* Rh replacing one Si atom in the outermost atomic layer of the Si-terminated (112) surface of tetragonal MoSi$_2$, optimized geometry has Rh off its nominal site: r2SCAN+rVV10 on rescaled rev-vdW-DF2 geometries (remark: the same calculation in rev-vdW-DF2 missed its lab check on pure metals) ΔE$_{sub}$ (Rh from Rh(s), Si to Si(s)) 0.80 eV, E$_{seg}$ (vs. equivalent site 4.4 Å deep, negative when this site is preferred) -1.80 eV
* glassy SiO$_2$ of low density, one CH4 molecule, at the bottleneck of one simulation cell, within a ring of 9 Si and 9 O, centered 2.6 Å from the nearest atom of the unperturbed glass, shortest contact H···O 2.38 Å: r2SCAN on r2SCAN+rVV10 geometries (remark: not checked against measurements; the glass is a bond-switching model) energy barrier for permeation from the gas phase to the highest saddle point on the most favourable path through the glass 0.41 eV, E$_a$ for diffusion (highest transition state on the easiest route through the glass vs. the most stable site) 0.48 eV
* gas-phase reaction IrBr3 → IrBr2 + Br: a collision-limit estimate on r2SCAN-D4//PBE0-D3(BJ) (remark: not checked against measurements; a ground state's spin is unsure; spin-orbit coupling is treated only roughly) upper limit of log10 k∞ (k∞ in s⁻¹) at 200 °C -9.5, upper limit of log10 k∞ (k∞ in s⁻¹) at 300 °C -5.2, upper limit of log10 k∞ (k∞ in s⁻¹) at 400 °C -2.2
* H atom loss from gaseous TeH(SH) to form Te(SH): PBE0-D3(BJ)//ωB97X-D3(BJ) (remark: not checked against measurements) bond strength (BDE, 0 K) 2.49 eV
* an extra Na atom in amorphous WO3, charge +1, mean over cells: r2SCAN+rVV10 on r2SCAN geometries (remark: not checked against measurements; a learned potential made the glass) migration barrier over 10 Å from the lowest-energy site 0.73 eV
* clean Ru(0001) surface, O atom (in O3Ru; bonded to Ru) of the adsorbed product of the step RuO4 → RuO3* + O*, coverage = 0.99/nm2: r2SCAN+rVV10 (remark: the product may have lower forms) oxygen–ruthenium bond length 1.67 Å, height h above the top non-H atom of the adsorbate-free slab 3.4 Å
* gas-phase dissociative electron attachment e⁻ + SnCl3(dmae) → SnCl2(dmae) + Cl⁻, dmae: 2-dimethylaminoethoxo: ωB97M-V//ωB97X-D3(BJ) (remark: not checked against measurements) E$_{th}$ (thermochemical, 0 K) 0.03 eV
* Hf(OMe)4 adsorbed on bare Mo(110), intact molecule, surface coverage 0.89 nm^-2: r2SCAN+rVV10 deformation energy of the substrate 0.42 eV, adsorbate preparation energy 3.04 eV, adsorbate-slab interaction energy, excluding deformation energies -6.75 eV, dispersion component of the adsorption energy from the nonlocal correlation functional -0.93 eV
* gas-phase reaction Ru(EtCp)(dmpd) + NH3 → Ru(dmpd)(NH2) + EtCpH, dmpd: 2,4-dimethylpentadienyl: PBE0-D3(BJ) (remark: not checked against measurements; the saddle lies below the separated products; the barrier from the reactants' complex may be much higher) ΔH^‡ at 298 K for one step, referenced to isolated reactants 172.0 kJ mol⁻¹, activation entropy at 298 K and 1 bar for a single step, relative to separated reactants -159 J/(mol K)
* amorphous Ga-Zn-O with Ga:Zn = 1:1, O atom (bonded to 2 Ga and 2 Zn; 2.87 Å from the defect) at an O vacancy (charge +2; the missing O was bonded to 1 Ga and 3 Zn; nearest metals Zn at 2.0 Å, Zn at 2.3 Å, Zn at 2.5 Å, Ga at 3.2 Å and Ga at 3.2 Å): LAK on r2SCAN geometries (remark: such values missed their lab check; a learned potential made the glass; includes a lasting rearrangement of the glass) electric quadrupole coupling constant C_Q of the O-17 nucleus 2.48 MHz
* (0001) face of beta-Si$_3$N$_4$ bearing 6.0 NH$_2$ and 6.0 NH species per square nanometre, surface N atom (bonded to 2 H and Si, and to Al of the adsorbate; donating an H bond to N; level with the adsorbate-free surface's top heavy atom) beside intact adsorbed AlMe2(OiPr), coverage = 0.67/nm2: PBEsol ΔSCF on r2SCAN+rVV10 geometries (remark: its lab check passed, but had no case like this) BE(N 1s) relative to E$_{vac}$ of the surface prior to adsorption (single-line experimental calibration) 402.83 eV, nitrogen 1s core-electron binding energy shift (ΔCEBE) from the same level in the substrate 2.28 eV
* Al5Mo (space group R-3c), Al on Mo's site paired with one Mo vacancy: GGA-PBEsol (remark: the same calculation in r2SCAN missed its lab check on diffusion in compounds) E$_f$,eff (300 °C, stoichiometric composition) 2.04 eV
* Co on Cu sites at the (211) twin boundary in θ-CuAl$_2$, A = 0.74 nm² per solute: r2SCAN meta-GGA (remark: not checked against measurements) effect of solute on work of separation, per solute atom, Rice-Wang (positive = cohesion-enhancing, negative = embrittling), ground-state solute site on either fracture surface 0.05 eV, W$_{sep}$(segregated) − W$_{sep}$(clean), solute at the lowest-energy site on either fracture surface 0.01 J/m2, segregation energy at the free surface for the solute in its preferred site on either fracture surface, zero at a substitutional site in bulk CuAl$_2$ (negative = segregates) -0.27 eV
* Si(100)-(2×1), with one OH and one H on each dimer, and every OH on the same side of the row, (dimethylamino)trimethylsilane adsorbed, 1.18 nm² cell, gas at 10 Pa: transition-state theory on ωB97M-V//r2SCAN+rVV10 (remark: not checked against measurements) log10 of the equilibrium site occupancy (fraction of sites) by the intact molecule at 250 °C, neglecting reactions -6.9
* α-aluminium oxide (space group R$\bar{3}$c, No. 167), substitutional antimony on the aluminum site (Sb$_{Al}$), total magnetic moment 1 μB for q = -3 and 0 μB for q = -4, metastable configuration at q = -3: DD-r2SCAN (remark: one charge is never the lowest (negative U); an unsure charge correction; such values missed their lab check) vertical optical emission energy, conduction band to defect, charge -3 before capture 0.37 eV, vertical photoionization energy for electron emission from charge state -4 3.39 eV, vertical optical emission energy, defect to valence band, charge -4 before capture 6.76 eV, vertical photoionisation energy for hole release from charge state -3 9.78 eV
* amorphous HfO$_2$ with 6.7×10¹⁴ OH/cm², reaction O-[C4H12NSi]* + Hf(MeCp)2Me2 → O-Hf(MeCp)2Me* + [C4H12NSi]Me (Hf(MeCp)2Me2 = dimethylbis(methylcyclopentadienyl)hafnium) at a full inhibitor layer of bis(dimethylamino)dimethylsilane (bound by SiMe2(NMe2)2 + H* → SiC4H12N* + C2H7N; 1.7 per nm²), less one molecule per cell,, A = 1.19 nm², P = 10 Pa: transition-state theory on optB88-vdW//r2SCAN+rVV10 (remark: not checked against measurements; an unconfirmed saddle; one patch of a glass that a learned potential made; other bonds change too; with estimated vibrations) log k (base 10, k in s⁻¹) for the surface reaction from the adsorbed state at 250 °C -16.7
* an O vacancy near the interface of HfO2/SiO2 on Si(001), 2.6 Å into the amorphous SiO2 from interface 1, the upper (001) face of Si against SiO2, total charge 0, reaction: among the atoms of Si-Si + HF, a step that breaks F-H and forms Hf-O, O-Hf, Si-H and Si-F: HISS (remark: one path at one site in one model; a more direct path may be much lower; the reactants have a lower arrangement; not checked against measurements) ΔE‡ (forward) 0.87 eV
* clean W(110) surface, surface W atom (bonded to 10 W, and to 2 C of the adsorbate; 0.1 Å above the adsorbate-free surface's top heavy atom) beside intact adsorbed 1,3-dimethylimidazol-2-ylidene, coverage = 0.88/nm2: r2SCAN ΔSCF on r2SCAN+rVV10 geometries (remark: its lab check passed, but had no case like this) Fermi-referenced W 4f7/2 XPS binding energy calibrated to a single measured peak 31.28 eV, tungsten 4f7/2 core-electron binding energy shift (ΔCEBE) from the same level in the substrate -0.11 eV, initial-state contribution to the W 4f7/2 core-level shift relative to the substrate peak 0.01 eV, final-state term of ΔE$_B$(W 4f7/2) relative to the substrate peak -0.12 eV
* pair of neutral Be and Sr atoms in vacuum, lowest-lying state found, measured from the free-atom dissociation limit: scalar-relativistic CCSD(T) (remark: not checked against measurements; less sure, as one determinant describes the pair poorly) interaction potential at an internuclear distance of 2 Å 3.251 eV, interaction potential at an internuclear distance of 2.6 Å 0.887 eV, interaction potential at an internuclear distance of 2.8 Å 0.449 eV, interaction potential at an internuclear distance of 3 Å 0.202 eV
* amorphous In-Ga-Zn oxide (In:Ga:Zn = 3:1:2), O atom (neighbours Ga at 1.84 Å (which has 5 O), Zn at 1.93 Å (4 O), In at 2.12 Å (6 O); 2.38 Å from the defect) at interstitial H (charge 0; as H on metal; nearest metals Zn at 1.7 Å, Zn at 1.9 Å, In at 2.7 Å, Ga at 3.1 Å and In at 3.3 Å): HSE06 on r2SCAN geometries (remark: a learned potential made the glass; the structure isn't a minimum in HSE06; this form is never the stable one in HSE06) A$_{iso}$(¹⁷O) -19.5 MHz, principal value of A(¹⁷O) with the smallest magnitude -2.3 MHz, principal ¹⁷O hyperfine coupling constant of intermediate magnitude -2.4 MHz, largest-magnitude principal value of the ¹⁷O hyperfine tensor -53.6 MHz
* gaseous Zn(SiH3)2, name: bis(silyl)zinc: ωB97X-D3(BJ) ZPVE 1.331 eV
* amorphous phase of In-Ga-Zn-O with 5:1:3 cation stoichiometry, In atom (neighbours O at 2.03, 2.03, 2.09, 2.34 and 2.40 Å; nearest metal Ga at 3.03 Å; 3.08 Å from the defect) at interstitial H (charge +1; as a hydroxyl; nearest metals Zn at 2.4 Å, In at 2.7 Å, In at 2.9 Å, In at 2.9 Å and In at 2.9 Å): LAK on r2SCAN geometries (remark: such values missed their lab check, which had only other elements; a learned potential made the glass; includes a lasting rearrangement of the glass) ¹¹⁵In quadrupolar coupling constant C_Q 355 MHz, EFG asymmetry parameter η 0.65
* single Pd vacancy at the mixed Pd/Si-terminated Pd$_2$Si(10$\bar{1}$0) surface (Fe$_2$P type), unreconstructed surface, lowest-energy termination: RPBE (remark: the same calculation in r2SCAN missed its lab check on pure metals' adatoms; the crystal distorts easily, so it may depend on the cell) migration energy along [001] 0.51 eV, sum of formation and migration energies for diffusion along [001], stoichiometric composition at 300 °C 0.81 eV
* dissociative electron attachment to gas-phase AgCl(CO) producing AgCl⁻ and CO: r2SCAN-D4//ωB97X-D3(BJ) (remark: not checked against measurements) E$_{th}$ (thermochemical, 0 K) -0.27 eV